We ran r2SCAN-D4/SMD//B3LYP-D4 on the cleavage of the Si–N bond of the silicon nitride cluster model Si(NH2)3-NHSiH3 by NH3 in aqueous solution (3 additional explicit water molecules, 1 M etchant, associative mechanism) (remark: this method missed its lab check) and found that its ΔG(separated reactants → reactant complex) at 25 °C is 15.3 kJ mol⁻¹, its ΔG‡(TS1) vs. separated reactants (Si–N formation, 25 °C) is 53.1 kJ mol⁻¹, its ΔG of the first intermediate (adduct) vs. separated reactants at 25 °C is 48.7 kJ mol⁻¹, its G_rel of intermediate 2 (adduct, 25 °C, reference: reactants at infinite separation) is 82.7 kJ mol⁻¹, its ΔG‡ for Si-N cleavage with H transfer via TS3 measured from the separated reactants at 25 °C is 94.2 kJ mol⁻¹ and its ΔG(separated reactants → product complex) at 25 °C is 8.7 kJ mol⁻¹.